Q: What does DFT (PBE) give for the (001) surface of Nb3CN2 (space group Immm) (9.5 Å film)?
A: The work function is 3.42 eV.

Q: What does DFT (PBEsol) give for the (11-20) surface plane of α-GeTe (space group R3m, No. 160) (slab thickness = 4.2 Å)?
A: The mean distance to the nearest neighbour is 2.756 Å, the distance between the film's outermost nuclei is 2.231 Å and the shortest distance between two atoms is 2.756 Å.

Q: What does PBE+D3(BJ) give for a sheet of tetragonal FeTe (space group P4/nmm) (1 layer)?
A: The cleavage energy is 0.59 J/m2.

In experiments on AlCu (η2, C2/m), the formation enthalpy is -39.9 kJ/mol.
Q: What does WC give for AlCu (space group R-3m, No. 166) (remark: doubtful: it includes the strain energy of another functional's geometry)?
A: The formation energy is -0.11 eV/atom.

Q: What does DFT (PBEsol) give for a neutral Se vacancy (site 2 of 2) in a sheet of Hf3S4Se2 (27-atom cell)?
A: The work function is 4.82 eV.

Task: estimate the HSE03 result for a C-on-N substitution (site 6 of 6) in GaAl5N6 (space group P3m1, No. 156) (site fraction 1/24) (remark: doubtful).
Answer: net spin moment of the cell 1 μB

Q: What does PW91 give for a 2D slab of ordered GeTe0.75Se0.25?
A: The ionization potential is 4.51 eV.

Task: estimate the DFT (PBE) result for the (010) surface of GeSi3C4 (space group Cm) (5.7 Å film).
Answer: mean distance to the nearest neighbour 1.721 Å, distance between the film's outermost nuclei 6.336 Å and shortest distance between two atoms 1.312 Å

Task: estimate the PET-OMAD-S (machine-learned potential) result for Ti6BSi2 (space group P-62m, No. 189).
Answer: formation energy -0.69 eV/atom

Q: What does PET-OMat-S (machine-learned potential) give for a Zn-on-Sc substitution in Al5ScN6 (space group R3, No. 146) (site fraction 1/4)?
A: The substitution energy is 3.70 eV.

Task: estimate the HSE06@PBE result for the (010) surface of InAl3As4 (space group Cm) (10.2 Å film).
Answer: calculated smallest direct gap 2.286 eV

Q: What does r2SCAN+rVV10 give for a 2D slab of 10H-PbI2 (space group P3m1, No. 156) (1-layer-thick film)?
A: The ionization potential is 6.65 eV.

Q: What does PET-OMat-S (machine-learned potential) give for the (11-20) surface plane of ZnCdSeTe (space group P3m1, No. 156) (slab thickness = 8.7 Å)?
A: The surface energy is 0.20 J/m2.

Q: What does MACE-MPA-0 (machine-learned potential) give for a C-on-N substitution in a sheet of BN (site fraction 1/16)?
A: The substitution energy is 4.32 eV.

Q: What does rev-vdW-DF2 give for a neutral Se self-interstitial in MoSeTe (space group P6_3mc, No. 186) (24-atom supercell)?
A: The largest shift of a host atom is 0.369 Å.

Task: estimate the r2SCAN meta-GGA result for Zn3Pd3NiLa2Ge3 (space group P3m1, No. 156) (remark: doubtful: it includes the strain energy of another functional's geometry).
Answer: energy of mixing from La2Pd4Zn3Ge3 and La2Ni4Zn3Ge3 in the P6/mmm structure 10.32 meV/atom